Computed values

Crystal  Symmetry  Method  Remark  Formation energy [eV per atom]
tetragonal LaCuAl5  P4/mmm, No. 123  hybrid DFT (HSE06)  doubtful: it includes the strain energy of another functional's geometry  -0.3
Zn3GaAl  P63mc  PET-OMat-S (machine-learned potential)  -  0.0
tetragonal Sr4Sb2O  I4mm, No. 107  TM  doubtful  -1.6
rhombohedral HgCd3S2Se2  R3m, No. 160  WC  -  -0.5
tetragonal PdIr7Si4  I-42m, No. 121  PET-OMat-S (machine-learned potential)  -  -0.5
trigonal SrMgAu2In2  P-3m1, No. 164  DFT (r2SCAN)  -  -0.6
monoclinic Na2AcYTe2S2  P2/m, No. 10  PET-OMat-S (machine-learned potential)  -  -1.5
trigonal In2AlPAs2  P3m1, No. 156  DFT (PBEsol)  -  -0.3
hexagonal HfPtGa  P6_3/mmc, No. 194  optB86b-vdW  -  -0.9
monoclinic Ca3AsF3  P2_1/m, No. 11  SevenNet-0 (machine-learned potential)  -  -2.8
cubic Zr2MoAu  Fm-3m, No. 225  DFT (PBEsol)  -  -0.3
orthorhombic WAlSe2S2  Cmmm, No. 65  optB88-vdW  -  -0.6
Mn2VAl3  P4/mmm  DFT (LDA)  doubtful: it includes the strain energy of another functional's geometry  -0.2
hexagonal Hf6SeS5  P-62m, No. 189  DFT (r2SCAN)  -  -1.5
monoclinic MgCd2STe2  Cm, No. 8  DFT (PBEsol)  -  -0.6
orthorhombic Ti3Nb2Zn  Cmmm, No. 65  DFT (PBEsol)  -  0.0